First-principles data

H interstitial in an amorphous Sn-Zn mixed oxide (Sn:Zn = 1:2 by moles of metal), mean value over the sites | DFT-HSE06 (remark: a learned potential made the glass; not checked against measurements; the RPA puts such levels lower in energy; some of its traps are shallow in r2SCAN, and may ionise in a larger cell) | Ec − ε(+1/-1): -0.54 eV | energy separation EC − ET for the +1/-1 transition, each charge state having made any downhill hop: -0.57 eV | level depth EC − ε(+1/-1) with charge -1 limited to the hydride form: -0.87 eV
gallium mononitride (GaN), Li(Ga), charge -2, C3v symmetry, local vibrational mode: the highest of 7, mostly of atoms other than the defect's Li, 2-fold degenerate | RPBE at r²SCAN's lattice (remark: may lie within the host's longitudinal optical band) | harmonic wavenumber ν̃: 739 cm⁻¹
hafnium(IV) carbide (HfC) [Fm-3m], tantalum diffusion via vacancies, on the Hf sublattice, in a pair with one Hf vacancy | DFT-r2SCAN (remark: not checked against measurements; activation energies built on it missed their lab check) | migration energy for three-dimensional diffusion: 6.45 eV | highest transition-state energy among the impurity hops, referenced to the ground-state impurity–vacancy complex: 6.45 eV
bare W(110), I atom (in I3Ti; bonded to Ti, and to W of the surface) of reacted TiI4 (split into I3Ti (on W) and I (on W)), coverage 0.88 per nm² | r²SCAN on r²SCAN+rVV10 geometries (remark: other products may be lower) | Q_Bader of I (ground state): -0.53 e | Q_Bader of I (final state, incl. core-hole charge): -0.07 e | adsorbate's uptake of Bader electrons in response to core ionisation (overstates the charge transfer): 0.72
amorphous In-Ga-Zn oxide (In:Ga:Zn = 2:1:1), In atom (bonded to 5 O; 3.23 Å from the defect) at an O vacancy with one H 2.3 Å away (charge -1; as H on metal; the missing O was bonded to 1 In and 2 Ga; the metals nearest to the vacant site are Ga at 1.7 Å, In at 1.7 Å, Ga at 2.2 Å, Zn at 3.2 Å and In at 3.2 Å) | LAK on r²SCAN geometries (remark: such values missed their lab check, which had only other elements; a learned potential made the glass; it may ionize in a larger cell; metals trap two of the electrons, and in HSE06 such forms are almost never as stable as charge +1) | C_Q (e²qQ/h) of ¹¹⁵In: 189 MHz
SnSSe-on-ZrS2 bilayer with the SnSSe layer ordered Se-Sn-S upward, in the intermediate stacking midway between AbC AbC and AbC BcA, sites labeled bottom to top, uppercase for anions and lowercase for cations, strained to the same lattice parameter | r²SCAN+rVV10 (remark: not checked against measurements) | stacking energy relative to AbC AbC: 18.52 meV per unit cell | interlayer separation measured between the facing planes of atoms: 3.224 Å | out-of-plane potential difference (top minus bottom, in vacuum): -270.3 mV
near-interface oxygen vacancy in the a-Al2O3/ZnO(11-20) stack, 1.7 Å into the amorphous Al2O3 from interface 1, total charge +2, reaction: H in the O vacancy + H on a nearby anion → the vacancy + H2 | DFT-r2SCAN (remark: one path at one site in one model; only H's modes are counted; not checked against measurements) | ΔE_ZPE‡ (forward, H): -0.131 eV | zero-point energy of the transition state minus that of the reactant state, with deuterium: -0.093 eV | zero-point contribution to the barrier of the back reaction with hydrogen: -0.057 eV | ΔE_ZPE,rev (D): -0.040 eV | zero-point vibrational energy (ZPVE) correction to the energy of reaction, with H: -0.075 eV | reaction-energy shift from zero-point motion for ²H: -0.053 eV
HfZrO4 [Pc], Al on Hf's site, net spin 1 μB at charge 0 and 0 μB at charge -1 | DFT-HSE06 (remark: the same atoms are lower as another defect; from an extrapolated curve; such values missed their lab check) | relaxation energy in charge state 0, from the equilibrium geometry of charge state -1: 1.27 eV | Huang-Rhys parameter for charge state 0, from the relaxed geometry of charge state -1: 37
zinc-blende ZnS [F-43m], Sc on Zn's site, net spin 0 μB at charge +1 and 1 μB at charge 0 | DFT-r2SCAN (remark: this method missed its lab check) | ε(+1/0) − Ev: 2.63 eV | Ec − ε(+1/0): 0.08 eV; vs experiment: ZnS (phase not stated): defect level below the conduction band = 0.35 eV (for Sc, donor, Zn site), defect level below the conduction band = 0.35 eV (for Sc, donor, on Zn site)
the reaction Rh(Me-amd)(CO)2* → Rh(Me-amd)(CO)* + CO* on Rh(111) precovered with 11.4 Al per nm², 1.57 nm² cell, Me-amd: N,N'-dimethylacetamidinate | harmonic transition-state theory on RPBE//rev-vdW-DF2 (remark: the surface itself rearranges; the layer rearranges into a higher form than its reference, and a lower one may exist; an adsorbed state may be short-lived; it may split as it lands; the layer has a lower arrangement that the search missed; the barrier may be far too high, as the path may not begin at the reactant's lowest pose; the search may have missed a lower arrangement of the layer; only an estimate, as no saddle converged; may be too fast, as any rise to the separated fragments isn't counted) | log10 of the forward rate constant in s⁻¹ at 200 °C: 4.7 | log10 of the forward rate constant in s⁻¹ at 300 °C: 6.0 | log10 of the forward rate constant in s⁻¹ at 400 °C: 7.0
a-InGaZnO4 at a low density of 5.53 g/cm³, O atom (of a hydroxyl; neighbours In at 2.06 Å (which has 5 O), In at 2.10 Å (6 O); H at 0.988 Å; 0.99 Å from the defect) at interstitial H (charge +1; as a hydroxyl; nearest metals In at 2.6 Å, In at 2.6 Å, Ga at 2.8 Å, Zn at 3.1 Å and In at 3.1 Å), 1 eV broadening, energies calibrated against the measured ZnO peak | LAK with a full core hole on r²SCAN geometries (remark: such values missed their lab check; a learned potential made the glass; includes a lasting rearrangement of the glass) | E_peak (O K-edge XAS, peak 5 of 5): 546.8 eV
gallium monoarsenide (GaAs), As(Ga)–Ga(As) complex, charge -1, spin 1/2, about C3v symmetry, nucleus: Ga with 4 As at 2.45 to 2.46 Å, 6.11 Å from the atom with the most spin, mean of 6 alike | PBEsol on HSE06 geometries (remark: this charge is never the stable one) | Voronoi atomic spin population ρ: 0.011 electrons
one adsorbed Co atom on the bare (100) surface of ZrN | r²SCAN+rVV10 (remark: the program warned about an electronic state) | nearest-neighbor N distance at the lowest-energy site: 1.85 Å | elevation above the unadsorbed surface's outermost atom at the energetically lowest site: 1.69 Å | atoms-in-molecules (AIM) charge at the lowest-energy site: -0.43 e | absolute Hirshfeld spin moment of the adatom at its most stable site: 2.39 μ_B
amorphous phase of In-Ga-Zn-O with 1:1:2 cation stoichiometry, O atom (bonded to 3 Zn; to 1 In and 3 Zn without the defect; 3.37 Å from the defect) at an O vacancy (charge 0; the missing O was bonded to 1 Ga and 3 Zn; nearest metals Ga at 1.4 Å, Zn at 1.7 Å, Zn at 1.7 Å, Zn at 2.3 Å and Zn at 3.3 Å) | HSE06 on r²SCAN geometries (remark: such values missed their lab check; a learned potential made the glass; the sign means little, as η is near 1) | nuclear quadrupole coupling constant C_Q of ¹⁷O: 2.07 MHz
the gas-phase ligand exchange Ta((CH3)3CN)(N(CH3)2)3 + SiH2I2 → Ta((CH3)3CN)(N(CH3)2)2I + SiH2IN(CH3)2 | ωB97X-D3(BJ) | ΔS_rxn at 298 K and 1 bar: 8.2 J/(mol K) | ΔZPE_rxn: 5.1 kJ mol⁻¹
acid hydrolysis by H3O⁺ of the Si–H bond of the silicon model cluster SiH2(SiH3)–H in water, direct mechanism with no adduct intermediate, 3 additional explicit waters, etchant concentration 1 mol/L | ωB97M-V/SMD//B3LYP-D4 (remark: this method missed its lab check; probably too high, as the hydronium must stay beside the bond) | relative Gibbs energy of the pre-reactive complex (25 °C, separated reactants as zero): 33.0 kJ mol⁻¹ | free energy barrier measured from the isolated reactants at 25 °C for forming Si–O and breaking Si–H with 2 H transfers: 134.0 kJ mol⁻¹
amorphous In3GaZn2O8 with an amorphous Al2O3 overlayer, O atom (bonded to 1 Al at 1.76 Å and 2 In at 2.06 to 2.09 Å; 2.9 Å from the defect's centre; 2.2 Å into the amorphous In3GaZn2O8 from the interface) at an O vacancy with added S (charge 0; 0.4 Å into the amorphous Al2O3 from the interface) in a stack | HSE06 ΔSCF (remark: atoms' shifts narrowly missed their lab check; one small model of the interface; includes a wider rearrangement of the stack) | ΔBE(O 1s) vs. the interior mean of defect-free amorphous In3GaZn2O8: 0.21 eV
wurtzite AlN [P63mc], S on N's site next to a vacancy of Al, charge -1, spin 1/2, about C1 symmetry, nucleus: Al with 4 N at 1.87 to 1.90 Å, 1.87 Å from the atom with the most spin | r²SCAN on HSE06 geometries | quadrupole coupling constant CQ(²⁷Al): 3.77 MHz | Voronoi atomic spin population ρ: -0.001 electrons
amorphous indium zinc oxide with an atomic In:Zn ratio of 1:5, O atom (bonded to 2 In and 2 Zn; 3.81 Å from the defect) at an O vacancy holding one H (charge +1; as H on metal; the missing O was bonded to 1 In and 3 Zn; nearest metals Zn at 2.1 Å, Zn at 2.2 Å, Zn at 2.4 Å, In at 2.4 Å and Zn at 3.1 Å) | LAK on r²SCAN geometries (remark: such values missed their lab check; a learned potential made the glass; the sign means little, as η is near 1) | nuclear quadrupole coupling constant C_Q of ¹⁷O: -2.12 MHz
H interstitial in an amorphous In-Si mixed oxide (In:Si = 5:1 by moles of metal), model 4 (155 atoms/cell) | r²SCAN + transition-state theory (remark: a learned potential made the glass; the activation energy is too high, to judge by measurements on In-Ga-Zn oxides) | diffusion activation energy of the defect (charge state +1, 100–400 °C): 1.41 eV | log₁₀(D₀ / cm² s⁻¹) for charge state +1, 100–400 °C: -0.8
hydroxylated wurtzite ZnO(0001), with 5.6 bridging OH per nm², Sn atom (in C2H7O3Sn; bonded to 3 O, and to 2 O of the surface) of the adsorbed product of the step O-Sn(OMe)3* + H2O → O-Sn(OH)(OMe)2* + MeOH (earlier: Sn(OMe)4 monomer binds at O-H and loses OMe as MeOH), coverage 0.92 per nm² | PBEsol ΔSCF on r²SCAN+rVV10 geometries (remark: its lab check passed, but had no case like this; the slab has an unscreened polarization field; the slab's own field lowers the top's lines by roughly 0.2 eV against the substrate's; its calibration, in a metal, may not carry over; the product may have lower forms) | Sn 3d5/2 binding energy (referenced to the vacuum level of the adsorbate-free surface, calibrated to one measured line): 489.51 eV
clean (0001) surface of Co, reaction BCl3 → BCl2* + Cl* (dissociative adsorption), 0.84 nm² supercell | rev-vdW-DF2//r²SCAN+rVV10 (remark: not checked against measurements) | adsorption energy before reaction (negative if bound): -1.25 eV | reaction energy relative to the separated reactants: -1.75 eV
bilayer of GaSe-type Ga2SSe (S-Ga-Ga-Se from the bottom) on HfS2 in AbC BccB stacking, sites labeled bottom to top, uppercase for anions and lowercase for cations, strained to the same lattice parameter | optB86b-vdW (remark: not checked against measurements; sensitive to the choice of valence shells) | energy relative to AbC AbbA stacking: 14.69 meV per unit cell | interlayer separation measured between the facing planes of atoms: 3.121 Å
amorphous gallium zinc oxide with an atomic Ga:Zn ratio of 1:5, nearest metal to an H on metal at an O vacancy holding one H (charge -1; with two electrons trapped on metals) | LAK ΔSCF on r²SCAN geometries (remark: not checked against measurements; a learned potential made the glass; some sites may ionize in a larger cell; most sites are probably less stable than at charge +1) | site-to-site variation (1σ) in the Ga 2p core-level shift across the 4 sites where the atom in question is Ga: 0.36 eV